DFT results

HSE06 on r²SCAN geometries gives an O atom (bonded to 3 In and 1 Ga; 2.70 Å from the defect) at interstitial H (charge -1; as a hydroxyl; nearest metals In at 2.6 Å, Ga at 2.8 Å, Ga at 2.8 Å, In at 2.9 Å and Ga at 3.0 Å) in amorphous InGaO_x (In/Ga = 3/1) (remark: such values missed their lab check; a learned potential made the glass; it may ionize in a larger cell; metals trap two of the electrons, and in HSE06 such forms are almost never as stable as charge +1; the sign means little, as η is near 1) a ¹⁷O C_Q of 2.93 MHz.
LAK on r²SCAN geometries predicts that an O atom (bonded to 1 In and 2 Ga; 3.26 Å from the defect) at an O vacancy (charge 0; the missing O was bonded to 1 In and 2 Ga; nearest metals In at 1.5 Å, Ga at 1.8 Å, Ga at 2.5 Å, Ga at 3.4 Å and Ga at 3.7 Å) in amorphous InGaO_x (In/Ga = 1/5) (remark: such values missed their lab check; a learned potential made the glass) has a ¹⁷O C_Q of 4.93 MHz.
DFT-r2SCAN gives an O atom (bonded to 1 In and 2 Ga; 2.86 Å from the defect) at an O vacancy (charge 0; the missing O was bonded to 1 In and 3 Ga; nearest metals In at 1.5 Å, Ga at 1.6 Å, Ga at 2.7 Å, Ga at 2.7 Å and Ga at 3.1 Å) in amorphous In-Ga oxide (In:Ga = 1:1) (remark: such values missed their lab check; a learned potential made the glass; includes a lasting rearrangement of the glass; the sign means little, as η is near 1) a ¹⁷O C_Q of 5.08 MHz and an electric field gradient asymmetry parameter of 0.95.
DFT-r2SCAN gives an O atom (bonded to 2 Ga and 2 Zn; 3.79 Å from the defect) at an O vacancy holding one H (charge +1; as H on metal; the missing O was bonded to 1 In and 2 Zn; nearest metals Zn at 1.5 Å, Zn at 1.6 Å, In at 2.5 Å, Ga at 2.9 Å and Zn at 3.4 Å) in low-density amorphous InGaZnO4 (5.53 g/cm³) (remark: such values missed their lab check; a learned potential made the glass) a ¹⁷O C_Q of -2.42 MHz and an electric field gradient asymmetry parameter of 0.73.
HSE06 on r²SCAN geometries gives an O atom (bonded to 2 Ga and 1 Zn; 3.49 Å from the defect) at interstitial H (charge -1; as a hydroxyl; nearest metals Ga at 2.4 Å, Zn at 2.6 Å, Zn at 2.6 Å, In at 2.8 Å and Ga at 2.9 Å) in amorphous indium gallium zinc oxide with an atomic ratio of In:Ga:Zn = 2:2:1 (remark: such values missed their lab check; a learned potential made the glass; it may ionize in a larger cell; metals trap two of the electrons, and in HSE06 such forms are almost never as stable as charge +1) a ¹⁷O C_Q of -4.46 MHz.
DFT-r2SCAN predicts that an O atom (bonded to 1 Ga and 2 Zn; 3.51 Å from the defect) at interstitial H (charge -1; as a hydroxyl; nearest metals Zn at 2.5 Å, Zn at 2.5 Å, Zn at 2.6 Å, Ga at 2.7 Å and In at 2.8 Å) in amorphous In-Ga-Zn oxide (In:Ga:Zn = 1:1:2) (remark: such values missed their lab check; a learned potential made the glass; metals trap two of the electrons, and in HSE06 such forms are almost never as stable as charge +1; includes a lasting rearrangement of the glass) has a ¹⁷O C_Q of 4.63 MHz and an electric field gradient asymmetry parameter of 0.84.
HSE06 on r²SCAN geometries predicts that an O atom (bonded to 1 Ga and 3 Zn at 1.82 to 2.40 Å) in amorphous GaZnO_x (Ga/Zn = 1/2) (defect-free quenched configuration #1) (remark: such values missed their lab check; a learned potential made the glass) has a ¹⁷O C_Q of 3.57 MHz.
LAK on r²SCAN geometries gives an O atom (bonded to 2 In and 1 Ga; 3.53 Å from the defect) at interstitial H (charge -1; as a hydroxyl; nearest metals Ga at 2.4 Å, Zn at 2.5 Å, In at 2.6 Å, Zn at 2.7 Å and Ga at 3.1 Å) in amorphous indium gallium zinc oxide with an atomic ratio of In:Ga:Zn = 2:1:1 (remark: such values missed their lab check; a learned potential made the glass; metals trap two of the electrons, and in HSE06 such forms are almost never as stable as charge +1; includes a lasting rearrangement of the glass) a ¹⁷O C_Q of 4.51 MHz.
DFT-r2SCAN predicts that an O atom (bonded to 3 In and 1 Ga; 2.71 Å from the defect) at interstitial H (charge -1; as H on metal; nearest metals Ga at 1.5 Å, Ga at 2.6 Å, Ga at 2.9 Å, In at 2.9 Å and In at 3.3 Å) in amorphous In-Ga oxide (In:Ga = 2:1) (remark: such values missed their lab check; a learned potential made the glass; usually not the lowest form at this charge; includes a lasting rearrangement of the glass) has a ¹⁷O C_Q of 1.98 MHz and an electric field gradient asymmetry parameter of 0.44.
HSE06 on r²SCAN geometries gives an O atom (bonded to 3 In and 1 Ga; 3.12 Å from the defect) at interstitial H (charge +1; as a hydroxyl; nearest metals In at 2.7 Å, In at 2.8 Å, In at 2.9 Å, In at 2.9 Å and In at 3.0 Å) in amorphous indium gallium zinc oxide with an atomic ratio of In:Ga:Zn = 2:3:1 (remark: such values missed their lab check; a learned potential made the glass) a ¹⁷O C_Q of 2.60 MHz.
HSE06 on r²SCAN geometries predicts that an O atom (bonded to 1 Ga and 2 Zn; 3.00 Å from the defect) at an O vacancy holding two H (charge 0; as two H on metals; the missing O was bonded to 2 In and 1 Ga; nearest metals In at 1.8 Å, Ga at 1.8 Å, In at 2.3 Å, Ga at 3.1 Å and Ga at 3.2 Å) in amorphous indium gallium zinc oxide with an atomic ratio of In:Ga:Zn = 1:3:2 (remark: such values missed their lab check; a learned potential made the glass) has a ¹⁷O C_Q of 4.77 MHz.
HSE06 on r²SCAN geometries gives an O atom (bonded to 3 Ga; 3.59 Å from the defect) at an O vacancy (charge 0; the missing O was bonded to 3 Ga; nearest metals Ga at 1.6 Å, Ga at 1.6 Å, Ga at 2.4 Å, Ga at 3.2 Å and Zn at 3.4 Å) in amorphous indium gallium zinc oxide with an atomic ratio of In:Ga:Zn = 1:2:1 (remark: such values missed their lab check; a learned potential made the glass) a ¹⁷O C_Q of 6.36 MHz.
HSE06 on r²SCAN geometries predicts that an O atom (bonded to 3 In; 2.46 Å from the defect) at interstitial H (charge +1; as a hydroxyl; nearest metals In at 2.6 Å, In at 2.6 Å, In at 2.7 Å, In at 3.1 Å and In at 3.3 Å) in amorphous In2O3 (remark: such values missed their lab check; a learned potential made the glass) has a ¹⁷O C_Q of 5.05 MHz.
LAK on r²SCAN geometries gives an O atom (neighbours Ga at 1.86 Å (which has 4 O), Zn at 2.03 Å (4 O), Zn at 2.07 Å (4 O), In at 2.30 Å (4 O); 2.62 Å from the defect) at an O vacancy (charge 0; the missing O was bonded to 1 In, 1 Ga and 2 Zn; nearest metals Ga at 1.6 Å, In at 1.7 Å, Zn at 2.4 Å, Zn at 2.5 Å and Zn at 3.5 Å) in amorphous In-Ga-Zn oxide (In:Ga:Zn = 4:1:1) (remark: such values missed their lab check; a learned potential made the glass) a ¹⁷O C_Q of -3.08 MHz and an electric field gradient asymmetry parameter of 0.57.
HSE06 on r²SCAN geometries gives an O atom (bonded to 1 In and 3 Zn; 3.69 Å from the defect) at interstitial H (charge -1; as H on metal; nearest metals Zn at 1.7 Å, In at 1.8 Å, Zn at 2.5 Å, In at 2.8 Å and Zn at 3.3 Å) in amorphous InZnO_x (In/Zn = 1/1) (remark: such values missed their lab check; a learned potential made the glass; usually not the lowest form at this charge) a ¹⁷O C_Q of 2.13 MHz.
HSE06 on r²SCAN geometries gives an O atom (bonded to 1 In and 2 Ga; 2.83 Å from the defect) at interstitial H (charge -1; as H on metal; nearest metals Ga at 1.8 Å, In at 1.9 Å, In at 2.7 Å, Ga at 2.9 Å and Ga at 3.4 Å) in amorphous InGaO_x (In/Ga = 1/2) (remark: such values missed their lab check; a learned potential made the glass; usually not the lowest form at this charge) a ¹⁷O C_Q of 4.44 MHz.
DFT-r2SCAN gives an O atom (bonded to 1 In, 1 Ga and 1 Zn; 3.95 Å from the defect) at an O vacancy (charge 0; the missing O was bonded to 3 In and 1 Zn; nearest metals Zn at 1.8 Å, In at 2.1 Å, In at 2.6 Å, In at 2.7 Å and Ga at 3.1 Å) in amorphous In-Ga-Zn oxide (In:Ga:Zn = 4:2:3) (remark: such values missed their lab check; a learned potential made the glass) a ¹⁷O C_Q of 4.39 MHz and an electric field gradient asymmetry parameter of 0.31.
HSE06 on r²SCAN geometries predicts that an O atom (bonded to 3 In and 1 Zn; 2.80 Å from the defect) at an O vacancy holding one H (charge +1; as H on metal; the missing O was bonded to 4 In; nearest metals In at 1.9 Å, In at 2.2 Å, In at 2.5 Å, Zn at 2.9 Å and In at 2.9 Å) in amorphous InZnO_x (In/Zn = 1/2) (remark: such values missed their lab check; a learned potential made the glass) has a ¹⁷O C_Q of -3.67 MHz.
HSE06 on r²SCAN geometries gives an O atom (bonded to 3 In; 3.99 Å from the defect) at interstitial H (charge -1; as a hydroxyl; nearest metals In at 2.3 Å, Zn at 2.3 Å, In at 2.4 Å, In at 2.5 Å and In at 2.9 Å) in amorphous In-Zn oxide (In:Zn = 2:1) (remark: such values missed their lab check; a learned potential made the glass; it may ionize in a larger cell; metals trap two of the electrons, and in HSE06 such forms are almost never as stable as charge +1; includes a lasting rearrangement of the glass) a ¹⁷O C_Q of 4.09 MHz.
HSE06 on r²SCAN geometries gives an O atom (bonded to 1 In and 3 Zn; 3.78 Å from the defect) at interstitial H (charge +1; as a hydroxyl; nearest metals Zn at 2.5 Å, Zn at 2.5 Å, Zn at 2.6 Å, Zn at 2.6 Å and Zn at 2.6 Å) in amorphous InZnO_x (In/Zn = 1/3) (remark: such values missed their lab check; a learned potential made the glass; includes a lasting rearrangement of the glass) a ¹⁷O C_Q of -2.67 MHz.
LAK on r²SCAN geometries predicts that an O atom (neighbours Zn at 1.95 Å (which has 4 O), Zn at 1.97 Å (5 O), Zn at 1.98 Å (3 O), In at 2.21 Å (4 O); 2.68 Å from the defect) at interstitial H (charge -1; as H on metal; nearest metals Zn at 1.6 Å, In at 2.0 Å, Zn at 2.8 Å, Zn at 3.5 Å and Zn at 3.6 Å) in amorphous indium gallium zinc oxide with an atomic ratio of In:Ga:Zn = 2:1:2 (remark: such values missed their lab check; a learned potential made the glass; usually not the lowest form at this charge) has a ¹⁷O C_Q of 2.98 MHz and an electric field gradient asymmetry parameter of 0.60.
HSE06 on r²SCAN geometries predicts that an O atom (bonded to 2 Ga and 2 Zn; 3.44 Å from the defect) at an O vacancy holding one H (charge -1; as H on metal; the missing O was bonded to 3 Ga; nearest metals Ga at 1.3 Å, Ga at 2.0 Å, Ga at 2.4 Å, Ga at 3.0 Å and Ga at 3.5 Å) in amorphous GaZnO_x (Ga/Zn = 5/1) (remark: such values missed their lab check; a learned potential made the glass; metals trap two of the electrons, and in HSE06 such forms are almost never as stable as charge +1) has a ¹⁷O C_Q of -3.66 MHz.
HSE06 on r²SCAN geometries predicts that an O atom (bonded to 1 In and 2 Ga; 3.64 Å from the defect) at interstitial H (charge +1; as a hydroxyl; nearest metals Ga at 2.4 Å, Ga at 2.6 Å, In at 2.6 Å, Ga at 2.8 Å and Ga at 2.9 Å) in amorphous indium gallium zinc oxide with an atomic ratio of In:Ga:Zn = 1:4:1 (remark: such values missed their lab check; a learned potential made the glass; includes a lasting rearrangement of the glass) has a ¹⁷O C_Q of 7.06 MHz.
HSE06 on r²SCAN geometries gives an O atom (bonded to 3 In and 1 Zn; 3.71 Å from the defect) at an O vacancy (charge +2; the missing O was bonded to 3 In; nearest metals In at 2.3 Å, In at 2.5 Å, In at 3.0 Å, In at 3.2 Å and In at 3.3 Å) in amorphous indium gallium zinc oxide with an atomic ratio of In:Ga:Zn = 5:1:6 (remark: such values missed their lab check; a learned potential made the glass; includes a lasting rearrangement of the glass) a ¹⁷O C_Q of -1.50 MHz.